DFT results

AlTaO$_{4}$ [I4$_{1}$/a] by HSE06 => calculated band gap 5.3 eV
Cs$_{2}$HfCl$_{6}$ [Fm$\bar{3}$m] by HSE06+D3 => magnetic moment 0.0 μB/atom
ZnSiAs$_{2}$(110) [P$\bar{4}$2c] by r2SCAN => surface energy 0.7 J/m2
W$_{3}$C$_{2}$O$_{2}$(11$\bar{2}$0) [R$\bar{3}$m] by r2SCAN => work function 4.9 eV
YCuMg$_{3}$S$_{5}$ [C2/m] by r2SCAN => density 3.52 g/cm³, energy above competing phases 43 meV/atom, cohesive energy 4.40 eV/atom
MgTaZn6 [Fm-3m], (100) surface by r2SCAN => work function 4.2 eV
PbO$_{2}$ [Pbca] by r2SCAN => shear modulus 40 GPa, Young's modulus 106 GPa
InGa$_{3}$O$_{6}$ [Cm] by r2SCAN => hole self-trapping energy 0.67 eV, depth of the self-trapped hole's level 1.74 eV